DFT results

[ωB97M-V/SMD//B3LYP-D4 with no outer waters] the aqueous equilibrium [Pd(H2O)4]²⁺ + C6H5N3 ⇌ [Pd(C6H5N3)(H2O)3]²⁺ + H2O, ligand, in any protonation state: benzotriazole (remark: this method missed its lab check; the method's mean absolute error on like measurements is 8.1 log units): log K for binding at 25 °C = 8.2, ΔrG⦵(25 °C) = -46.9 kJ mol⁻¹
[r2SCAN-D4/SMD//B3LYP-D4 with 12 explicit outer waters] aqueous-phase ligand substitution [Zn(H2O)6]²⁺ + C5H8NO2⁻ → [Zn(C5H8NO2)(H2O)4]⁺ + 2 H2O, ligand, in any protonation state: L-prolinate (remark: the same calculation in ωB97M-V/SMD missed its lab check; the method's mean absolute error on like measurements is 1.9 log units): log K for binding at 25 °C = 7.4
[ωB97M-V/SMD//B3LYP-D4 with 12 explicit outer waters] aqueous equilibrium [Co(H2O)6]³⁺ + C6H5O7³⁻ ⇌ [Co(C6H5O7)(H2O)3] + 3 H2O, ligand, in any protonation state: citrate (remark: this method missed its lab check; the method's mean absolute error on like measurements is 1.8 log units): log K for binding at 25 °C = 22.2, ΔrG⦵(25 °C) = -126.6 kJ mol⁻¹
[r2SCAN-D4/SMD//B3LYP-D4 with 12 explicit outer waters] aqueous equilibrium [Ce(H2O)8]³⁺ + NH3 ⇌ [Ce(NH3)(H2O)8]³⁺ (remark: the same calculation in ωB97M-V/SMD missed its lab check; the method's mean absolute error on like measurements is 1.9 log units; Ce's f orbital was held fixed, which can move it by several kJ/mol): log K for binding at 25 °C = 3.1
[LC-ωPBE-D3(BJ)/SMD//B3LYP-D4 with no outer waters] [BiF4(H2O)]⁻ + F⁻ = [BiF5]²⁻ + H2O (aqueous) (remark: the same calculation in ωB97M-V/SMD missed its lab check; the method's mean absolute error on like measurements is 8.8 log units): log K for binding at 25 °C = 8.0
[r2SCAN-D4/SMD//B3LYP-D4 with 12 explicit outer waters] reaction [Ga(H2O)6]³⁺ + C2H2N3⁻ ⇌ [Ga(C2H3N3)(OH)(H2O)4]²⁺ + H2O in aqueous solution, ligand, in any protonation state: 1,2,3-triazole (remark: the same calculation in ωB97M-V/SMD missed its lab check; the method's mean absolute error on like measurements is 1.9 log units): log K for binding at 25 °C = 6.5
[r2SCAN-D4/SMD//B3LYP-D4 with 12 explicit outer waters] [Co(H2O)6]²⁺ + C4H2O4²⁻ = [Co(C4H2O4)(H2O)5] + H2O (aqueous), ligand, in any protonation state: maleate (remark: the same calculation in ωB97M-V/SMD missed its lab check; the method's mean absolute error on like measurements is 1.9 log units): log K for binding at 25 °C = 6.3
[ωB97M-V/SMD//B3LYP-D4 with no outer waters] the aqueous equilibrium [Co(H2O)6]²⁺ + H2PO4⁻ ⇌ [Co(H2PO4)(H2O)5]⁺ + H2O, ligand, in any protonation state: phosphate (remark: this method missed its lab check; the method's mean absolute error on like measurements is 8.1 log units): log K for binding at 25 °C = 4.9, ΔrG⦵(25 °C) = -28.1 kJ mol⁻¹
[LC-ωPBE-D3(BJ)/SMD//B3LYP-D4 with no outer waters] the aqueous equilibrium [ZnCl2(H2O)2] + Cl⁻ ⇌ [ZnCl3(H2O)]⁻ + H2O (remark: the same calculation in ωB97M-V/SMD missed its lab check; the method's mean absolute error on like measurements is 8.8 log units): log K for binding at 25 °C = 8.9
[r2SCAN-D4/SMD//B3LYP-D4 with 12 explicit outer waters] aqueous equilibrium [Ti(H2O)7]⁴⁺ + Cl⁻ ⇌ [TiCl(H2O)5]³⁺ + 2 H2O (remark: the same calculation in ωB97M-V/SMD missed its lab check; the method's mean absolute error on like measurements is 1.9 log units): log K for binding at 25 °C = 7.5
[PBE0-D3(BJ)/SMD//B3LYP-D4 with no outer waters] Cu(CH2N5)(H2O)(aq) + CH2N5⁻ = Cu(CH2N5)2⁻ + H2O, ligand, in any protonation state: 5-aminotetrazolate (remark: the same calculation in ωB97M-V/SMD missed its lab check; the method's mean absolute error on like measurements is 8.8 log units): log K for binding at 25 °C = 8.8
[ωB97M-V/SMD//B3LYP-D4 with no outer waters] H2O/F⁻ ligand exchange in water ([MoF5(H2O)]²⁻ → [MoF6]³⁻) (remark: this method missed its lab check; the method's mean absolute error on like measurements is 8.1 log units): log K for binding at 25 °C = 8.2, ΔrG⦵(25 °C) = -46.5 kJ mol⁻¹
[r2SCAN-D4/SMD//B3LYP-D4 with 12 explicit outer waters] aqueous equilibrium [In(H2O)6]³⁺ + P2O7⁴⁻ ⇌ [In(HP2O7)(OH)(H2O)3]⁻ + 2 H2O, ligand, in any protonation state: pyrophosphate (remark: the same calculation in ωB97M-V/SMD missed its lab check; the method's mean absolute error on like measurements is 1.9 log units): log K for binding at 25 °C = 13.1
[ωB97M-V/C-PCM//B3LYP-D4 with no outer waters] [In(H2O)6]³⁺(aq) + C4H4O6²⁻(aq) ⇌ [In(C4H4O6)(H2O)4]⁺(aq) + 2 H2O, ligand, in any protonation state: L-tartrate (remark: the same calculation in ωB97M-V/SMD missed its lab check): log K for binding at 25 °C = 26.8
[r2SCAN-D4/SMD//B3LYP-D4 with 12 explicit outer waters] the aqueous equilibrium [Ga(H2O)6]³⁺ + H2PO4⁻ ⇌ [Ga(H2PO4)(H2O)5]²⁺ + H2O, ligand, in any protonation state: phosphate (remark: the same calculation in ωB97M-V/SMD missed its lab check; the method's mean absolute error on like measurements is 1.9 log units): log K for binding at 25 °C = 2.5
[r2SCAN-D4/SMD//B3LYP-D4 with 12 explicit outer waters] reaction of [Zn(H3SiO4)(H2O)5]⁺ with H3SiO4⁻ in water yielding dissolved [Zn(H3SiO4)2(H2O)3] plus 2 H2O, ligand, in any protonation state: silicate (remark: the same calculation in ωB97M-V/SMD missed its lab check; the method's mean absolute error on like measurements is 1.9 log units): log K for binding at 25 °C = 2.3
[DLPNO-CCSD(T)/CBS//B3LYP-D4 plus ωB97M-V/SMD solvation with no outer waters] aqueous complexation reaction [Ga(H2O)6]³⁺ + Cl⁻ = [GaCl(H2O)5]²⁺ + H2O (remark: the same calculation in ωB97M-V/SMD missed its lab check; the method's mean absolute error on like measurements is 9.5 log units): log K for binding at 25 °C = 13.5
[ωB97M-V/SMD//B3LYP-D4 with 12 explicit outer waters] [Ga(H2O)6]³⁺(aq) + C4H2O4²⁻(aq) ⇌ [Ga(C4H2O4)(H2O)4]⁺(aq) + 2 H2O, ligand, in any protonation state: maleate (remark: this method missed its lab check; the method's mean absolute error on like measurements is 1.8 log units): log K for binding at 25 °C = 8.2, ΔrG⦵(25 °C) = -46.6 kJ mol⁻¹
[ωB97M-V/C-PCM//B3LYP-D4 with no outer waters] [Co(H2O)6]²⁺ + C2H3N3 ⇌ [Co(C2H3N3)(H2O)5]²⁺ + H2O in water, ligand, in any protonation state: 1,2,3-triazole (remark: the same calculation in ωB97M-V/SMD missed its lab check): log K for binding at 25 °C = 1.6
[PBE0-D3(BJ)/SMD//B3LYP-D4 with no outer waters] aqueous binding of C2O4²⁻ to [Ru(H2O)6]²⁺ yielding [Ru(C2O4)(H2O)4] + 2 H2O, ligand, in any protonation state: oxalate (remark: the same calculation in ωB97M-V/SMD missed its lab check; the method's mean absolute error on like measurements is 8.8 log units): log K for binding at 25 °C = 16.0
[ωB97M-V/SMD//B3LYP-D4 with 12 explicit outer waters plus a DLPNO-CCSD(T) correction found without them] the aqueous equilibrium [AlF3(H2O)3] + F⁻ ⇌ [AlF4(H2O)2]⁻ + H2O (remark: the same calculation in ωB97M-V/SMD missed its lab check; the method's mean absolute error on like measurements is 2.3 log units): log K for binding at 25 °C = 4.5
[ωB97M-V/C-PCM//B3LYP-D4 with no outer waters] ligand substitution [Ni(H2O)6]²⁺ + C2H2N3⁻ ⇄ [Ni(C2H2N3)(H2O)5]⁺ + H2O in aqueous medium, ligand, in any protonation state: 1,2,3-triazole (remark: the same calculation in ωB97M-V/SMD missed its lab check): log K for binding at 25 °C = 13.5
[ωB97M-V/SMD//B3LYP-D4 with no outer waters] reaction [Ga(H2O)6]³⁺ + CH2N5⁻ ⇌ [Ga(CH3N5)(OH)(H2O)4]²⁺ + H2O in aqueous solution, ligand, in any protonation state: 5-aminotetrazolate (remark: this method missed its lab check; the method's mean absolute error on like measurements is 8.1 log units): log K for binding at 25 °C = 14.8, ΔrG⦵(25 °C) = -84.4 kJ mol⁻¹
[ωB97M-V/SMD//B3LYP-D4 with 12 explicit outer waters] [Ir(NH3)3(H2O)3]³⁺ + NH3 ⇌ [Ir(NH3)4(H2O)2]³⁺ + H2O in water (remark: this method missed its lab check; the method's mean absolute error on like measurements is 1.8 log units): log K for binding at 25 °C = 8.5, ΔrG⦵(25 °C) = -48.3 kJ mol⁻¹
[ωB97M-V/SMD//B3LYP-D4 with 12 explicit outer waters] aqueous-phase ligand substitution [Sn(H2O)5]²⁺ + C3H3N2⁻ → [Sn(C3H4N2)(OH)(H2O)]⁺ + 3 H2O, ligand, in any protonation state: imidazole (remark: this method missed its lab check; the method's mean absolute error on like measurements is 1.8 log units): log K for binding at 25 °C = 15.3, ΔrG⦵(25 °C) = -87.2 kJ mol⁻¹
[ωB97M-V/SMD//B3LYP-D4 with 12 explicit outer waters] aqueous-phase ligand substitution [Cu(H2O)6]²⁺ + C3H3N2⁻ → [Cu(C3H4N2)(OH)(H2O)3]⁺ + 2 H2O, ligand, in any protonation state: pyrazole (remark: this method missed its lab check; the method's mean absolute error on like measurements is 1.8 log units): log K for binding at 25 °C = 12.8, ΔrG⦵(25 °C) = -73.1 kJ mol⁻¹
[PBE0-D3(BJ)/SMD//B3LYP-D4 with 12 explicit outer waters] aqueous-phase ligand substitution [Pb(H2O)6]²⁺ + C2H4NO2⁻ → [Pb(C2H4NO2)(H2O)3]⁺ + 3 H2O, ligand, in any protonation state: glycinate (remark: the same calculation in ωB97M-V/SMD missed its lab check; the method's mean absolute error on like measurements is 2.2 log units): log K for binding at 25 °C = 5.6
[DLPNO-CCSD(T)/CBS//B3LYP-D4 plus ωB97M-V/SMD solvation with no outer waters] [Ru(H2O)6]²⁺ + SO4²⁻ = [Ru(SO4)(H2O)5] + H2O (aqueous), ligand, in any protonation state: sulfate (remark: the same calculation in ωB97M-V/SMD missed its lab check; the method's mean absolute error on like measurements is 9.5 log units; a structure keeps a stray imaginary mode): log K for binding at 25 °C = 12.5
[r2SCAN-D4/SMD//B3LYP-D4 with no outer waters] [Ru(NH3)(H2O)5]³⁺ + NH3 ⇌ [Ru(NH3)2(H2O)4]³⁺ + H2O in water (remark: the same calculation in ωB97M-V/SMD missed its lab check; the method's mean absolute error on like measurements is 8.8 log units): log K for binding at 25 °C = 11.5
[ωB97M-V/C-PCM//B3LYP-D4 with no outer waters] [Pt(H2O)4]²⁺ + C3H4N2 ⇌ [Pt(C3H4N2)(H2O)3]²⁺ + H2O in water, ligand, in any protonation state: imidazole (remark: the same calculation in ωB97M-V/SMD missed its lab check): log K for binding at 25 °C = 19.1
[ωB97M-V/SMD//B3LYP-D4 with no outer waters] [Ni(H2O)6]²⁺ + C2H3N3 ⇌ [Ni(C2H3N3)(H2O)5]²⁺ + H2O in water, ligand, in any protonation state: 1,2,3-triazole (remark: this method missed its lab check; the method's mean absolute error on like measurements is 8.1 log units; a structure keeps a stray imaginary mode): log K for binding at 25 °C = 2.1, ΔrG⦵(25 °C) = -12.1 kJ mol⁻¹
[LC-ωPBE-D3(BJ)/SMD//B3LYP-D4 with no outer waters] the aqueous equilibrium [Mn(HO2)2(H2O)4]⁺ + HO2⁻ ⇌ [Mn(HO2)2(H2O2)(OH)(H2O)2] + H2O, ligand, in any protonation state: peroxide (remark: the same calculation in ωB97M-V/SMD missed its lab check; the method's mean absolute error on like measurements is 8.8 log units): log K for binding at 25 °C = 13.8